Calculated properties

gaseous GaCl2(dmp), name: dichloro(3-dimethylaminopropyl)gallium
functional: binary-encounter-Bethe (BEB) theory on G0W0 levels//ωB97X-D3(BJ)
remark: not checked against measurements
incident electron energy at maximum ionization cross section: 73 eV

gaseous AlH(SMe), name: hydrido(methanethiolato)aluminium
functional: binary-encounter-Bethe (BEB) theory on G0W0 levels//ωB97X-D3(BJ)
remark: not checked against measurements
incident electron energy at maximum ionization cross section: 58 eV

gaseous GeClI, name: chloroiodogermylene
functional: binary-encounter-Bethe (BEB) theory on G0W0 levels//ωB97X-D3(BJ)
remark: not checked against measurements
incident electron energy at maximum ionization cross section: 56 eV

gaseous AsOBr3, name: tribromooxoarsenic
functional: binary-encounter-Bethe (BEB) theory on G0W0 levels//ωB97X-D3(BJ)
remark: not checked against measurements
incident electron energy at maximum ionization cross section: 68 eV

gaseous GeHEt3, name: triethylgermane
functional: binary-encounter-Bethe (BEB) theory on G0W0 levels//ωB97X-D3(BJ)
remark: not checked against measurements
incident electron energy at maximum ionization cross section: 69 eV

gaseous AlBr, name: aluminium monobromide
functional: binary-encounter-Bethe (BEB) theory on G0W0 levels//ωB97X-D3(BJ)
remark: not checked against measurements
incident electron energy at maximum ionization cross section: 52 eV

gaseous LiBr, name: lithium bromide
functional: binary-encounter-Bethe (BEB) theory on G0W0 levels//ωB97X-D3(BJ)
remark: not checked against measurements
incident electron energy at maximum ionization cross section: 49 eV

gaseous SnHEt3, name: triethylhydridotin
functional: binary-encounter-Bethe (BEB) theory on G0W0 levels//ωB97X-D3(BJ)
remark: not checked against measurements
incident electron energy at maximum ionization cross section: 68 eV

gaseous In(vinyl)3, name: trivinylindium
functional: binary-encounter-Bethe (BEB) theory on G0W0 levels//ωB97X-D3(BJ)
remark: not checked against measurements
incident electron energy at maximum ionization cross section: 72 eV

gaseous TeCl(NiPr2), name: chloro(diisopropylamido)tellurium
functional: binary-encounter-Bethe (BEB) theory on Hartree-Fock orbitals with an ωB97M-V threshold
remark: not checked against measurements
incident electron energy at maximum ionization cross section: 71 eV

gaseous InCl3(NCMe), name: (acetonitrile)trichloroindium
functional: binary-encounter-Bethe (BEB) theory on G0W0 levels//ωB97X-D3(BJ)
remark: not checked against measurements
incident electron energy at maximum ionization cross section: 72 eV

gaseous Ge(dmamp)2, name: bis(1-dimethylamino-2-methyl-2-propoxo)germanium
functional: binary-encounter-Bethe (BEB) theory on G0W0 levels//ωB97X-D3(BJ)
remark: not checked against measurements
incident electron energy at maximum ionization cross section: 74 eV